First-principles data

We ran HSE06 on r²SCAN geometries on a Zn atom (bonded to 4 O; 3.78 Å from the defect) at an O vacancy with one H 3.4 Å away (charge -1; as H on metal; the missing O was bonded to 1 Ga and 2 Zn; the metals nearest to the vacant site are Zn at 1.6 Å, Zn at 1.7 Å, Zn at 2.1 Å, Zn at 2.2 Å and Zn at 3.3 Å) in amorphous phase of In-Ga-Zn-O with 1:1:4 cation stoichiometry (remark: such values missed their lab check; a learned potential made the glass; it may ionize in a larger cell; metals trap two of the electrons, and in HSE06 such forms are almost never as stable as charge +1; includes a lasting rearrangement of the glass) and found that its ⁶⁷Zn quadrupole coupling C_Q (eQV_zz/h) is -22.6 MHz. We ran LAK on r²SCAN geometries on an O atom (bonded to 2 Ga and 2 Zn; 3.35 Å from the defect) at interstitial H (charge +1; as a hydroxyl; nearest metals Ga at 2.4 Å, Zn at 2.4 Å, Ga at 2.7 Å, Ga at 2.7 Å and Zn at 2.9 Å) in amorphous Ga-Zn oxide (Ga:Zn = 1:1) (remark: such values missed their lab check; a learned potential made the glass; includes a lasting rearrangement of the glass) and found that its NQCC C_Q for ¹⁷O is 3.86 MHz. We ran transition-state theory on PBEsol on a single adatom of Co at a step of type A (square microfacet) on Pt(111) (remark: the same calculation in r2SCAN+rVV10 missed its lab check on barriers; the prefactor is assumed, and may be tenfold off) and found that its per-path rate constant for interlayer exchange down the step at 25 °C is 960000 s⁻¹, its per-path rate constant for interlayer exchange down the step at 100 °C is 2e+07 s⁻¹, its per-path rate constant for interlayer exchange down the step at 250 °C is 6e+08 s⁻¹ and its per-path rate constant for interlayer exchange down the step at 400 °C is 4.1e+09 s⁻¹. We ran ωB97M-V//ωB97X-D3(BJ) on the gas-phase dissociative ionization e⁻ + Fe(CO)4(NMe3) → Fe(CO)4⁺ + NMe3 + 2 e⁻ (remark: not checked against measurements; far from the other functionals; the double hybrid and the other functionals disagree; a ground state's spin is unsure) and found that its thermochemical threshold at 0 K is 7.98 eV.